DFT results

HSE06 predicts that O vacancy with added H near the amorphous La2O3/amorphous SiO2 interface (a-SiO2 side of interface 1, d = 0.3 Å) (remark: one site in one model; not checked against measurements) has a H dissociation energy to interstitial H 3.5 Å into a-SiO2, EF at mid-gap of a-La2O3 of 0.96 eV.